Simulation summary

Zn3CdP8 in #1 | SevenNet-0 (machine-learned potential) | volume 21.1 Å³ per atom